First-principles data

Calculations on a 5-monolayer-thick WS₂ film stacked AbA/BcB/AbA/BaB/AcA from bottom to top (sites lettered from the bottom, anions in capitals) with DFT-LDA (remark: not checked against measurements) yield a fixed lattice constant (a = a_monolayer) of 3.131 Å, an electrostatic potential step Δφ across the slab (vacuum above minus below) of -80.7 mV and a 2D electric polarization along the upward surface normal of -0.715 pC/m.

With HISS, we obtain for a silicon vacancy defect in zircon-type HfO₄Si (net spin 4 μB at charge +2 and 3 μB at charge +1, in a metastable form at charge +1) (remark: the same atoms are lower as another defect; such values missed their lab check) a Franck–Condon relaxation energy in charge state +2 after a vertical transition from charge state +1 of 1.47 eV, a HR factor, q = +2, starting at the q = +1 geometry of 43, an effective phonon energy ħΩ in charge state +2, along the +2/+1 configuration coordinate of 29 meV, a Franck–Condon relaxation energy in charge state +1 after a vertical transition from charge state +2 of 1.49 eV, a HR factor, q = +1, starting at the q = +2 geometry of 40 and an effective phonon energy ħΩ in charge state +1, along the +2/+1 configuration coordinate of 32 meV.

Calculations on an N vacancy near the interface of Si₃N₄ on the polar faces of GaN (4.0 Å into the amorphous Si3N4 from interface 2, the N face, (000-1), of GaN against Si3N4, at a site bonded to 3 Si) with HSE (remark: one site in one model) yield an integrated spin density in charge state +2 of 1 μB, a shortest distance between Si atoms on opposite sides of the vacancy, charge state +2 of 3.03 Å and a largest atomic Hirshfeld spin population, on Si, charge state +2 of 0.48 μB.

Calculations on fluorine incorporated on the oxygen sublattice paired with fluorine at an interstitial site in m-HfO₂ (charge 0, on the O site with 3 Hf at 2.04 to 2.14 Å, atom: F with 3 Hf at 2.19 to 2.32 Å, 1 F at 2.21 Å and 5 O at 2.37 to 2.60 Å, part of the defect) with PBEsol ΔSCF on r2SCAN geometries (remark: such values missed their lab check, which had only other elements) yield a F 1s XPS chemical shift vs. F on the O site (q = +1) of -1.03 eV.

Calculations on Cu₂Si₂Y in I4/mmm, no. 139 ((110) top surface, current in that plane and perpendicular to [1-10], single crystal with fully diffuse surfaces) with r2SCAN + a Boltzmann size-effect model (remark: not checked against measurements; its bulk resistivity comes from a calculation that missed its lab check) yield a thin-film resistivity at 295 K and 5 nm thickness of 21.9 μΩ cm, a thin-film resistivity at 295 K and 10 nm thickness of 16.2 μΩ cm and a thin-film resistivity at 295 K and 20 nm thickness of 12.9 μΩ cm.

With detailed balance with unit sticking on r2SCAN+rVV10//rev-vdW-DF2, we obtain for Co(CO)4 adsorbed on Al/Co-terminated CoAl(110) (remark: the same calculation in rev-vdW-DF2 missed its lab check on binding energies; some starts fell apart, so it may be short-lived; the slab's lower magnetic state isn't used) a base-10 logarithm of the desorption rate constant in s⁻¹ at 200 °C of -24.0, a base-10 logarithm of the desorption rate constant in s⁻¹ at 300 °C of -16.6 and a base-10 logarithm of the desorption rate constant in s⁻¹ at 400 °C of -11.4.

With optB88-vdW//r2SCAN+rVV10, we obtain for the reaction O-H* + HfCp2Me2 → O-Hf(C5H5)Me2* + CpH (HfCp2Me2 = bis(cyclopentadienyl)dimethylhafnium) on TiN(111) terminated by a full O overlayer where the next N plane would sit, with one H per three O (0.93 nm² cell) (remark: r2SCAN+rVV10 missed its lab check on barriers; a lower path may exist; a structure isn't fully relaxed; crowded by its periodic images; the path was followed in a higher electronic state; the saddle may be that of another motion) a surface reaction barrier starting from the adsorbed state of 1.53 eV and a ΔE‡ relative to the separated reactants of 0.44 eV.

With scalar-relativistic MP2, we obtain for a pair of neutral S and Y atoms in vacuum (lowest electronic state found, classical scattering by the repulsive part of the potential, by centre-of-mass energy) (remark: not checked against measurements; less sure, as one determinant describes the pair poorly) a momentum-transfer cross section at 100 eV of 4.04 Å², a momentum-transfer cross section at 300 eV of 2.41 Å², a momentum-transfer cross section at 1000 eV of 1.15 Å² and a momentum-transfer cross section at 3000 eV of 0.550 Å².

With RPBE//r2SCAN+rVV10, we obtain for the reaction NH3(g) + CH3* → NH2* + CH4(g) (exchange with a surface group; the molecule's H atom bonds to the surface group's C atom, and the rest of the molecule stays on the surface) at a surface Ga atom on H-precovered Al₀.₂₅Ga₀.₇₅N(0001), reaction site excepted (H on three top atoms in four, a neighbouring Ga bears H, 1.04 nm² cell) (remark: not checked against measurements; one random arrangement of the alloy) a barrier height referenced to the adsorbed state of 1.55 eV, a ΔETS with reactants at infinite separation as reference of 0.30 eV and a ΔE‡_rev (adsorbed products) of 0.32 eV.

With r2SCAN+rVV10, we obtain for the reaction O-H* + Ta(NMe2)5 → O-Ta(NMe2)4* + HNMe2 (Ta(NMe2)5 = pentakis(dimethylamido)tantalum) on amorphous Al₂O₃ surface with an OH density of 7.2 nm⁻² (1.11 nm² cell) (remark: not checked against measurements; one patch of a glass that a learned potential made; other bonds change too; the slab has a lower form) a ΔE, separated reactants → adsorbed products of -2.29 eV, a reaction energy including product desorption, relative to the separated reactants of -1.40 eV and a by-product desorption energy of 0.89 eV.

Calculations on wurtzite-structure AlN containing 33.3 at.% calcium and 16.7 at.% tantalum relative to total cations (stress-free, one quasi-random Al24Ca16Ta8N48 cell, single domain) with HSE (remark: the same calculation in r2SCAN+rVV10 missed its lab check; uncertain, as one strain is very soft) yield a piezoelectric strain coefficient d31 of -10.8 pm/V and a piezoelectric strain coefficient d15 of -3.9 pm/V.

Calculations on an isolated pair of neutral B and F atoms (lowest electronic state found, relative to the separate atoms) with scalar-relativistic PBE0 (remark: not checked against measurements) yield an interaction potential at an internuclear distance of 0.25 Å of 702.9 eV, an interaction potential at an internuclear distance of 0.3 Å of 480.4 eV, an interaction potential at an internuclear distance of 0.35 Å of 348.4 eV, an interaction potential at an internuclear distance of 0.4 Å of 260.4 eV, an interaction potential at an internuclear distance of 0.45 Å of 192.4 eV and an interaction potential at an internuclear distance of 0.5 Å of 139.1 eV.

Calculations on interstitial H in amorphous In-Ga oxide (In:Ga = 3:1) (180-atom sample no. 8) with DD-PBE0 + transition-state theory with r2SCAN prefactors (remark: a learned potential made the glass; the activation energy is too high, to judge by measurements) yield an activation energy of diffusion for the defect in the +1 charge state, 100–400 °C of 1.50 eV and a log10 of the frequency factor D0 for diffusion in cm²/s, charge +1, 100–400 °C of -1.6.

Calculations on an In atom (bonded to 5 O and 1 H; to 6 O without the defect; 2.09 Å from the defect) at an O vacancy holding one H (charge +1; as H on metal; the missing O was bonded to 3 In and 1 Zn; nearest metals Zn at 1.8 Å, In at 2.2 Å, In at 2.3 Å, In at 2.5 Å and Zn at 3.0 Å) in amorphous InGaZnO4 with r²SCAN (remark: not checked against measurements; a learned potential made the glass; without the cell's charged background, about 0.2 eV higher per unit of positive charge; with the core hole its sign may differ) yield an initial-state indium 1s core-electron binding energy minus its mean value in the film without defects of 0.12 eV and a defect-induced initial-state shift in the In 1s binding energy of the same atom of 0.41 eV.

Calculations on the reaction N-H* + Hf(OtBu)4 → N-Hf(OtBu)3* + tBuOH (Hf(OtBu)4 = tetrakis(tert-butoxo)hafnium) at a full inhibitor layer of butanal (bound by butanal → C4H8O*; 0.9 per nm²) on a-Si₃N₄ slab terminated by NH₂ (4.3 nm⁻²) and NH (4.3 nm⁻²) (1.16 nm² cell) with r2SCAN+rVV10 (remark: not checked against measurements; an unconfirmed saddle; its edge-sharing tetrahedra may be unusually reactive; one patch of a glass that a learned potential made; the slab has a lower form) yield a ΔE‡ relative to the separated reactants of -0.78 eV and a transition-state energy difference between the inhibited and uninhibited surfaces (inhibited − uninhibited, each at its best site) of 0.20 eV.

With RPBE ΔSCF on r2SCAN+rVV10 geometries, we obtain for an N atom (bonded to 2 C and Zr, and to Ru of the surface; one of 2 alike) of intact adsorbed Zr(NMe2)4 on Ru(0001), with a quarter layer of O in hcp hollows (2×2) (coverage 0.99 per nm²) (remark: not checked against measurements) a N 1s binding energy plus the adsorbate-free surface's work function, minus the 1s binding energy of N bonded to 2 C and Zr in gas-phase Zr(NMe2)4 of -0.18 eV.